c-BN, point defect Ti(B), charge -1, spin 1, about Td symmetry, nucleus: B with 4 N at 1.56 to 1.57 Å, 4.42 Å from the atom with the most spin, mean of 24 alike by HSE06 (remark: in a test radical the isotropic part was over 25% off the all-electron value) → principal ¹¹B hyperfine coupling constant of smallest magnitude 0.00 MHz, intermediate-magnitude principal value of the ¹¹B hyperfine tensor -0.06 MHz, largest-magnitude principal value of A(¹¹B) 0.77 MHz, core contribution to A_iso(¹¹B) 0.00 MHz